Simulation summary

## 3C-SiC, V(C)–V(Si) center, 3C phase, net charge +1, total spin 3/2, approximate point group C3v
PBEsol on HSE06 geometries results
remark: such values missed their lab check; a state with opposed spins is lower; not HSE06's ground state; not corrected for spin contamination
spin-spin contribution to the zero-field splitting D: 1214 MHz
absolute value of the rhombic ZFS parameter E (spin-spin part): 0.00 MHz